First-principles data

According to r2SCAN, orthorhombic nickel palladium telluride NiPd14Te in Amm2, no. 38 has a PDOS(EF) of nickel 3d orbitals per eV per atom of Ni of 1.25, a PDOS(EF) of palladium 4d orbitals per eV per atom of Pd of 1.16, a PDOS(EF) of tellurium 5s orbitals per eV per atom of Te of 0.092 and a PDOS(EF) of tellurium 5p orbitals per eV per atom of Te of 0.46.
At the r2SCAN level, cubic Ba-Mg-Sn compound Ba2MgSn in Fm-3m, no. 225 shows a PDOS(EF) of barium 5d orbitals per eV per atom of Ba of 0.23, a PDOS(EF) of tin 5s orbitals per eV per atom of Sn of 0.032 and a PDOS(EF) of tin 5p orbitals per eV per atom of Sn of 0.090.
According to r2SCAN, orthorhombic Pa-Zr-Co compound PaZrCo2 in Amm2, no. 38 has a PDOS(EF) of protactinium 6d orbitals per eV per atom of Pa of 0.54, a PDOS(EF) of protactinium 5f orbitals per eV per atom of Pa of 0.65, a PDOS(EF) of zirconium 4d orbitals per eV per atom of Zr of 0.49 and a PDOS(EF) of cobalt 3d orbitals per eV per atom of Co of 0.39.
According to r2SCAN+rVV10, triclinic C16H8Cl3Cu2N4S4Se4 in P-1, no. 2 has a PDOS(EF) of copper 3d orbitals per eV per atom of Cu of 1.07, a PDOS(EF) of carbon 2p orbitals per eV per atom of C of 0.058, a PDOS(EF) of nitrogen 2p orbitals per eV per atom of N of 0.077, a PDOS(EF) of hydrogen 1s orbitals per eV per atom of H of 0.001, a PDOS(EF) of selenium 4p orbitals per eV per atom of Se of 0.14 and a PDOS(EF) of sulfur 3p orbitals per eV per atom of S of 0.25.
According to r2SCAN, trigonal Sc10Ge6C in P-31m, no. 162 has a PDOS(EF) of scandium 3d orbitals per eV per atom of Sc of 0.74, a PDOS(EF) of germanium 4s orbitals per eV per atom of Ge of 0.007, a PDOS(EF) of germanium 4p orbitals per eV per atom of Ge of 0.10 and a PDOS(EF) of carbon 2p orbitals per eV per atom of C of 0.11.
According to r2SCAN, orthorhombic PuFe2GeC in Cmcm, no. 63 has a PDOS(EF) of plutonium 6d orbitals per eV per atom of Pu of 0.35, a PDOS(EF) of plutonium 5f orbitals per eV per atom of Pu of 2.41, a PDOS(EF) of iron 3d orbitals per eV per atom of Fe of 0.75, a PDOS(EF) of germanium 4s orbitals per eV per atom of Ge of 0.013, a PDOS(EF) of germanium 4p orbitals per eV per atom of Ge of 0.19 and a PDOS(EF) of carbon 2p orbitals per eV per atom of C of 0.13.
At the r2SCAN+rVV10 level, rhombohedral Ti2SbSe2 in R-3m, no. 166 shows a PDOS(EF) of titanium 3d orbitals per eV per atom of Ti of 1.92, a PDOS(EF) of antimony 5s orbitals per eV per atom of Sb of 0.011, a PDOS(EF) of antimony 5p orbitals per eV per atom of Sb of 0.18 and a PDOS(EF) of selenium 4p orbitals per eV per atom of Se of 0.14.
At the r2SCAN level, TiCoPd2 in P4/mmm shows a PDOS(EF) of titanium 3d orbitals per eV per atom of Ti of 0.38, a PDOS(EF) of cobalt 3d orbitals per eV per atom of Co of 0.91 and a PDOS(EF) of palladium 4d orbitals per eV per atom of Pd of 0.19.
According to r2SCAN, NiAuZn in P21/m has a PDOS(EF) of nickel 3d orbitals per eV per atom of Ni of 0.73, a PDOS(EF) of gold 5d orbitals per eV per atom of Au of 0.089 and a PDOS(EF) of zinc 3d orbitals per eV per atom of Zn of 0.008.
According to r2SCAN, orthorhombic La-Ru-Sn compound La4RuSn8 in Pmm2, no. 25 has a PDOS(EF) of lanthanum 5d orbitals per eV per atom of La of 0.64, a PDOS(EF) of lanthanum 4f orbitals per eV per atom of La of 0.089, a PDOS(EF) of ruthenium 4d orbitals per eV per atom of Ru of 1.47, a PDOS(EF) of tin 5s orbitals per eV per atom of Sn of 0.038 and a PDOS(EF) of tin 5p orbitals per eV per atom of Sn of 0.43.
According to r2SCAN+rVV10, orthorhombic rubidium thallium bromide Rb2Tl2Br5 in Ima2, no. 46 has a PDOS(EF) of thallium 6s orbitals per eV per atom of Tl of 0.20, a PDOS(EF) of thallium 6p orbitals per eV per atom of Tl of 0.034 and a PDOS(EF) of bromine 4p orbitals per eV per atom of Br of 0.11.
At the r2SCAN+rVV10 level, monoclinic CuAsSe2 in Cm, no. 8 shows a PDOS(EF) of copper 3d orbitals per eV per atom of Cu of 0.083, a PDOS(EF) of arsenic 4s orbitals per eV per atom of As of 0.003, a PDOS(EF) of arsenic 4p orbitals per eV per atom of As of 0.090 and a PDOS(EF) of selenium 4p orbitals per eV per atom of Se of 0.082.
At the r2SCAN level, Mg4Pd7Pt in P-1 shows a PDOS(EF) of palladium 4d orbitals per eV per atom of Pd of 0.34 and a PDOS(EF) of platinum 5d orbitals per eV per atom of Pt of 0.47.
At the r2SCAN level, cubic niobium bismuth antimonide Nb6BiSb in Pm-3, no. 200 shows a PDOS(EF) of niobium 4d orbitals per eV per atom of Nb of 0.40, a PDOS(EF) of bismuth 6s orbitals per eV per atom of Bi of 0.005, a PDOS(EF) of bismuth 6p orbitals per eV per atom of Bi of 0.023, a PDOS(EF) of antimony 5s orbitals per eV per atom of Sb of 0.004 and a PDOS(EF) of antimony 5p orbitals per eV per atom of Sb of 0.031.
According to r2SCAN, hexagonal potassium cadmium fluoride K5Cd3F12 in P-62m, no. 189 has a PDOS(EF) of cadmium 4d orbitals per eV per atom of Cd of 0.67 and a PDOS(EF) of fluorine 2p orbitals per eV per atom of F of 0.71.
At the r2SCAN level, La2RhZn6 in P-3m1 shows a PDOS(EF) of lanthanum 5d orbitals per eV per atom of La of 1.31, a PDOS(EF) of lanthanum 4f orbitals per eV per atom of La of 0.12, a PDOS(EF) of rhodium 4d orbitals per eV per atom of Rh of 0.43 and a PDOS(EF) of zinc 3d orbitals per eV per atom of Zn of 0.012.
According to r2SCAN, monoclinic Mg-Ag-Sn compound Mg2Ag8Sn in C2/m, no. 12 has a PDOS(EF) of silver 4d orbitals per eV per atom of Ag of 0.035, a PDOS(EF) of tin 5s orbitals per eV per atom of Sn of 0.063 and a PDOS(EF) of tin 5p orbitals per eV per atom of Sn of 0.64.
At the r2SCAN level, trigonal SrAl(PO4)2 in P-3m1, no. 164 shows a PDOS(EF) of strontium 4d orbitals per eV per atom of Sr of 0.034, a PDOS(EF) of aluminum 3p orbitals per eV per atom of Al of 0.003, a PDOS(EF) of phosphorus 3p orbitals per eV per atom of P of 0.005 and a PDOS(EF) of oxygen 2p orbitals per eV per atom of O of 0.47.
At the r2SCAN level, ScPdIn in P-62m shows a PDOS(EF) of scandium 3d orbitals per eV per atom of Sc of 1.06, a PDOS(EF) of palladium 4d orbitals per eV per atom of Pd of 0.16, a PDOS(EF) of indium 5s orbitals per eV per atom of In of 0.028 and a PDOS(EF) of indium 5p orbitals per eV per atom of In of 0.66.
At the r2SCAN level, Sc2Mn4Si3C3 in C2/c shows a PDOS(EF) of scandium 3d orbitals per eV per atom of Sc of 0.35, a PDOS(EF) of manganese 3d orbitals per eV per atom of Mn of 0.49, a PDOS(EF) of silicon 3p orbitals per eV per atom of Si of 0.11 and a PDOS(EF) of carbon 2p orbitals per eV per atom of C of 0.12.
According to r2SCAN, rhombohedral Nd-Au-Al compound NdAu3Al7 in R-3c, no. 167 has a PDOS(EF) of neodymium 5d orbitals per eV per atom of Nd of 0.30, a PDOS(EF) of gold 5d orbitals per eV per atom of Au of 0.037 and a PDOS(EF) of aluminum 3p orbitals per eV per atom of Al of 0.15.
According to r2SCAN, tetragonal La-Pt-In compound LaPtIn3 in I4mm, no. 107 has a PDOS(EF) of lanthanum 5d orbitals per eV per atom of La of 0.76, a PDOS(EF) of lanthanum 4f orbitals per eV per atom of La of 0.11, a PDOS(EF) of platinum 5d orbitals per eV per atom of Pt of 0.24, a PDOS(EF) of indium 5s orbitals per eV per atom of In of 0.050 and a PDOS(EF) of indium 5p orbitals per eV per atom of In of 0.32.
At the r2SCAN level, Sr2NiRh3 in R-3m shows a PDOS(EF) of strontium 4d orbitals per eV per atom of Sr of 0.14, a PDOS(EF) of nickel 3d orbitals per eV per atom of Ni of 0.66 and a PDOS(EF) of rhodium 4d orbitals per eV per atom of Rh of 1.26.
At the r2SCAN level, Ca2NiZn2 in C2/m shows a PDOS(EF) of calcium 3d orbitals per eV per atom of Ca of 0.53, a PDOS(EF) of nickel 3d orbitals per eV per atom of Ni of 0.50 and a PDOS(EF) of zinc 3d orbitals per eV per atom of Zn of 0.008.
According to r2SCAN, tetragonal La-Au-In compound La2Au2In in P4/mbm, no. 127 has a PDOS(EF) of lanthanum 5d orbitals per eV per atom of La of 0.93, a PDOS(EF) of lanthanum 4f orbitals per eV per atom of La of 0.11, a PDOS(EF) of gold 5d orbitals per eV per atom of Au of 0.060, a PDOS(EF) of indium 5s orbitals per eV per atom of In of 0.030 and a PDOS(EF) of indium 5p orbitals per eV per atom of In of 0.61.
At the r2SCAN level, orthorhombic Pt-Zn-Al compound Pt5ZnAl2 in Cmmm, no. 65 shows a PDOS(EF) of platinum 5d orbitals per eV per atom of Pt of 0.15, a PDOS(EF) of zinc 3d orbitals per eV per atom of Zn of 0.004 and a PDOS(EF) of aluminum 3p orbitals per eV per atom of Al of 0.090.
According to r2SCAN, orthorhombic calcium copper silicide CaCu5Si2 in Immm, no. 71 has a PDOS(EF) of calcium 3d orbitals per eV per atom of Ca of 0.39, a PDOS(EF) of copper 3d orbitals per eV per atom of Cu of 0.13 and a PDOS(EF) of silicon 3p orbitals per eV per atom of Si of 0.54.
At the r2SCAN level, orthorhombic Cr-Au-Al compound CrAu6Al2 in Fmmm, no. 69 shows a PDOS(EF) of chromium 3d orbitals per eV per atom of Cr of 0.48, a PDOS(EF) of gold 5d orbitals per eV per atom of Au of 0.057 and a PDOS(EF) of aluminum 3p orbitals per eV per atom of Al of 0.24.
According to r2SCAN, monoclinic Sr-Ga-Sn compound Sr2GaSn in P21/m, no. 11 has a PDOS(EF) of strontium 4d orbitals per eV per atom of Sr of 0.41, a PDOS(EF) of gallium 4s orbitals per eV per atom of Ga of 0.010, a PDOS(EF) of gallium 4p orbitals per eV per atom of Ga of 0.72, a PDOS(EF) of tin 5s orbitals per eV per atom of Sn of 0.006 and a PDOS(EF) of tin 5p orbitals per eV per atom of Sn of 0.25.
At the r2SCAN level, cubic Sc-Rh-Sn compound Sc4Rh7Sn6 in Im-3m, no. 229 shows a PDOS(EF) of scandium 3d orbitals per eV per atom of Sc of 0.59, a PDOS(EF) of rhodium 4d orbitals per eV per atom of Rh of 0.40, a PDOS(EF) of tin 5s orbitals per eV per atom of Sn of 0.028 and a PDOS(EF) of tin 5p orbitals per eV per atom of Sn of 0.25.
At the r2SCAN level, cubic Ni-Zn compound Ni3Zn in Pm-3m, no. 221 shows a PDOS(EF) of nickel 3d orbitals per eV per atom of Ni of 0.65 and a PDOS(EF) of zinc 3d orbitals per eV per atom of Zn of 0.020.
According to r2SCAN, tetragonal Ti-Ni-Rh-Zn compound TiNiRh4Zn2 in P4/mmm, no. 123 has a PDOS(EF) of titanium 3d orbitals per eV per atom of Ti of 0.25, a PDOS(EF) of nickel 3d orbitals per eV per atom of Ni of 0.15, a PDOS(EF) of rhodium 4d orbitals per eV per atom of Rh of 0.22 and a PDOS(EF) of zinc 3d orbitals per eV per atom of Zn of 0.007.